Computed values

a-InGaZnO₄ at a low density of 4.75 g/cm³, In atom (neighbours O at 2.06, 2.11, 2.11, 2.20 and 2.23 Å; nearest metal Ga at 3.02 Å; 2.31 Å from the defect) at an O vacancy (charge +1; the missing O was bonded to 2 In and 1 Ga; nearest metals Ga at 1.7 Å, In at 2.3 Å, In at 2.3 Å, Ga at 3.3 Å and Zn at 3.3 Å) by r2SCAN (remark: not checked against measurements; a learned potential made the glass; this method's Ga and In couplings were 30 to 70% too small in two measured radicals; the isotropic part lacks core polarization; this form is never the stable one in HSE06) -> A_iso(¹¹⁵In) 269 MHz, weakest principal hyperfine coupling to the indium-115 nucleus 265 MHz, principal hyperfine parameter Aii of ¹¹⁵In (second largest in magnitude) 266 MHz, ¹¹⁵In hyperfine coupling tensor principal component (largest in magnitude) 276 MHz
amorphous In-Ga-Zn oxide (In:Ga:Zn = 1:1:2), Zn atom (bonded to 4 O; 3.05 Å from the defect) at interstitial H (charge +1; as a hydroxyl; nearest metals Zn at 2.2 Å, Zn at 2.5 Å, Zn at 2.5 Å, In at 2.7 Å and Zn at 3.1 Å) by r2SCAN (remark: such values missed their lab check; a learned potential made the glass; the sign means little, as η is near 1) -> ⁶⁷Zn quadrupole coupling C_Q (eQV_zz/h) 15.3 MHz, EFG tensor asymmetry 0.96
boron at the coincidence-lattice interface between Ru(0001) and the Ta-terminated (0001) face of WC-type TaN, area per solute 1.01 nm², supercell with 16:13 surface cells, rotation angle 13.9°, in-plane strains in TaN of 2.2% and 2.2% by r2SCAN (remark: this method missed its lab check; an idealized interface, with no sites tried inside the TaN; the host has moments that may be an artifact; the conductor would break within itself first) -> Δ(2γ_int) per solute atom in the Rice-Wang model, solute on the TaN fracture surface (negative = embrittling) 0.35 eV, solute effect on work of separation, ΔW_sep per unit area, solute on the TaN cleavage surface 0.06 J/m²
reaction 2 NH* → NH2* + N* on N/Ti-terminated TiN(100) by harmonic transition-state theory on r2SCAN+rVV10//rev-vdW-DF2 (remark: the same calculation in rev-vdW-DF2 missed its lab check on barriers) -> lg(kf/s⁻¹) at 200 °C, site-normalised, unit coverages -0.5, lg(kf/s⁻¹) at 300 °C, site-normalised, unit coverages 1.6, lg(kf/s⁻¹) at 400 °C, site-normalised, unit coverages 3.2, log10 of the reverse rate constant in s⁻¹ at 300 °C, per site at unit coverages 6.3
C–Ir pair (neutral atoms, isolated), lowest-energy electronic solution found, vs. two non-interacting atoms by scalar-relativistic r2SCAN (remark: not checked against measurements) -> pair interaction energy at an interatomic distance of 0.2 Å 7286.6 eV, pair interaction energy at an interatomic distance of 0.25 Å 4467.7 eV, pair interaction energy at an interatomic distance of 0.3 Å 2919.3 eV, pair interaction energy at an interatomic distance of 0.35 Å 1967.1 eV, pair interaction energy at an interatomic distance of 0.4 Å 1360.7 eV, pair interaction energy at an interatomic distance of 0.45 Å 967.8 eV
amorphous In-Ga-Zn-O (In:Ga:Zn = 1:3:6), O atom (neighbours Ga at 1.84 Å (which has 4 O), Zn at 1.94 Å (5 O), Zn at 2.31 Å (5 O), In at 2.34 Å (6 O)), quenched structure 1, no defects, broadening of 1 eV, energy axis shifted so the ZnO peak matches experiment by r2SCAN with a full core hole (remark: such values missed their lab check; a learned potential made the glass) -> O K-edge NEXAFS peak position (5th of 5) 543.9 eV
Ru(0001) (clean surface), dicarbonyl(cyclopentadienyl)(ethyl)ruthenium adsorbed on a full inhibitor layer of aniline (bound by aniline → C6H6N* + ½ H2; 1.9 per nm²), less one molecule per cell,, 1.57 nm² surface unit cell by rev-vdW-DF2//r2SCAN+rVV10 (remark: not checked against measurements) -> molecular ΔE_ads (negative for binding) -2.71 eV
gas-phase reaction WOI4 → WOI3 + I by CCSD(T)//PBE0-D3(BJ) (remark: not checked against measurements) -> enthalpy of reaction at 298 K 115.1 kJ/mol
wurtzite CdSe [P63mc], Na on Cd's site, in the growth that favours it most, with chemical potentials relative to the elements of -1.98 eV for Na and -1.42 eV for Cd by r2SCAN+rVV10 with HSE06 band edges + a hydrogenic model with r2SCAN's band mass (remark: not checked against measurements) -> formation energy at the VBM for charge state 0 1.45 eV
F_Co defect 3.0 Å beneath the Co/Si-terminated (100) surface of CoSi, off-site relaxation of F by RPBE on rescaled rev-vdW-DF2 geometries (remark: the same calculation in rev-vdW-DF2 missed its lab check on pure metals) -> E_segr from a like site at 4.3 Å depth to this site (negative if exothermic) -0.56 eV
monoclinic ZrO2 [P21/c], Li on Zr's site, net spin 0 μB at charge -1 and 1 μB at charge -2 by DD-r2SCAN (remark: one charge is never the lowest (negative U); one vibration describes it poorly; the host also self-traps holes; such barriers missed their lab check, and real ones can be far lower) -> classical h⁺ capture barrier (CCD curve crossing, q_initial = -2) 0.48 eV
aminosilane (CH3)3Si-N(CH3)2 on an otherwise adsorbate-free Co(0001) facet, intact molecule, surface coverage 1.19 nm^-2 by r2SCAN+rVV10 -> shortest N(adsorbate)-Co(surface) bond length 2.24 Å, largest Si-N bond length change, adsorbed minus free molecule 0.080 Å, largest C-N bond length change, adsorbed minus free molecule 0.032 Å, largest Si-C bond length change, adsorbed minus free molecule -0.011 Å
elementary step HCl* + O* → OH* + Cl* on CoSi₂(110) with mixed Co/Si termination by RPBE//rev-vdW-DF2 (remark: not checked against measurements) -> surface reaction energy ΔE, each adsorbate in its own cell -0.41 eV
amorphous fluorinated silicon oxide (SiOF) with 7 at.% fluorine (simulation cell Si₃₆F₈O₆₈), reaction Si-F + HBr → Si-Br + HF of one molecule with one Si-F bond, at one 1.57 Å bond picked as typical, with the attacked Si bonded to 1 F and 3 O, and the leaving F to 1 Si, before the molecule comes by r2SCAN+rVV10 (remark: the glass is a bond-switching model) -> QTAIM charge of the attacked Si center 3.28 e, Bader charge q(F) of the leaving atom -0.84 e
(112̄0)-oriented 180° domain wall in Al₀.₉₁₇Y₀.₀₈₃N with the wurtzite structure, inversion domain boundary of armchair type, one random atomic arrangement on 240 sites, no configurational averaging by HSE06 on r2SCAN+rVV10 geometries (remark: not checked against measurements) -> domain-wall energy 234 mJ/m², mean barrier for uniform one-step translation of the domain wall without kinks or nuclei 269 mJ/m²
the gas-phase ion-pair formation e⁻ + W(OMe) → W⁺ + OCH3⁻ + e⁻ by PBE0-D3(BJ)//ωB97X-D3(BJ) (remark: not checked against measurements; a ground state's spin is unsure) -> 0 K thermochemical threshold energy 9.98 eV
Ga-doped antipolar orthorhombic Pbca Hf₀.₅Zr₀.₅O₂ with 6.25% Ga on the cation sites and 1.56% charge-compensating O vacancies on the O sites, zero stress, one Hf₁₅Zr₁₅Ga₂O₆₃ special quasirandom structure (SQS) by HSE06 on r2SCAN+rVV10 geometries (remark: not checked against measurements) -> top of the occupied states relative to that of the polar Pca2_1 phase, anion-aligned 0.00 eV, conduction band edge relative to that of the polar Pca21 phase, with levels aligned at the anions 0.11 eV
the gas-phase dissociative ionization e⁻ + Si(allyl)H3 → Si(allyl)H2 + H⁺ + 2 e⁻ by r2SCAN-D4//ωB97X-D3(BJ) (remark: not checked against measurements) -> 0 K thermochemical threshold energy 17.31 eV
bare Si(100), with buckled dimers (p(2×2)), S atom (bonded to 4 F, and to 2 Si of the surface) of intact adsorbed SF4, coverage 0.85 per nm² by r2SCAN ΔSCF on r2SCAN+rVV10 geometries (remark: not checked against measurements; at best metastable, as a reacted form is lower; less sure, as electrons probably drifted into a level that the hole pulls down) -> ΔBE(S 2p3/2) vs. gas-phase SF₄ (reference S bonded to 4 F) -5.20 eV, final-state component ΔE_final of the S 2p3/2 shift from S bonded to 4 F in SF₄ gas -4.07 eV
wurtzite Al₀.₆₇Sc₀.₃₃N in which Zn replaces 2.08% of the cations and O replaces 2.08% of the anions, 0 GPa, Al₃₁Sc₁₆ZnN₄₇O quasirandom supercell, single configuration, one polar domain by PBEsol (remark: not checked against measurements) -> elastic stiffness coefficient c11 (Voigt notation) 293 GPa, elastic stiffness coefficient c12 (Voigt notation) 151 GPa, elastic stiffness coefficient c13 (Voigt notation) 132 GPa, elastic stiffness coefficient c33 (Voigt notation) 172 GPa, elastic stiffness coefficient c44 (Voigt notation) 95 GPa
gas-phase dissociative electron attachment e⁻ + BH2(NHtBu) → BH(NHtBu)⁻ + H by B2GP-PLYP-D3(BJ)//ωB97X-D3(BJ) (remark: not checked against measurements) -> 0 K thermochemical threshold energy 4.60 eV
germanium (100) surface in the 2×1 reconstruction with one chlorine atom at each end of every dimer, etch step (*Ge)2(*GeCl)GeCl + Br2(g) → (*Ge)2GeBrCl + *GeBrCl (Br2 breaking the Ge-Ge dimer bond), 1.28 nm² supercell by HSE06-D3(BJ)//r2SCAN+rVV10 (remark: r2SCAN+rVV10 missed its lab check on barriers; a lower path may exist) -> energy barrier from the adsorbed reactants to the transition state 0.47 eV, transition-state energy minus the sum of the isolated reactant energies 0.21 eV, reverse barrier height 1.18 eV, effective activation energy Ea,eff (greatest rise from any state to any later state) 0.47 eV
gas-phase reaction GaMe2F → GaMe2 + F by ωB97M-V//PBE0-D3(BJ) (remark: not checked against measurements) -> bond dissociation enthalpy, ΔH_298 564.4 kJ/mol, ΔG_rxn at 298 K and 1 bar 525 kJ/mol, ΔG_rxn at 500 K and 1 bar 497 kJ/mol, ΔG_rxn at 700 K and 1 bar 470 kJ/mol
2H-MoS₂ [#194], Pd atom occupying a Mo lattice site (PdMo) by DD-RSH-CAM (remark: this charge state isn't settled) -> dNN(Pd–S) at q = +1 2.31 Å, Pd displacement from the ideal lattice site, charge state +1 0.49 Å, dNN(Pd–S) at q = 0 2.31 Å, Pd displacement from the ideal lattice site, charge state 0 0.53 Å, dNN(Pd–S) at q = -1 2.30 Å, Pd displacement from the ideal lattice site, charge state -1 0.57 Å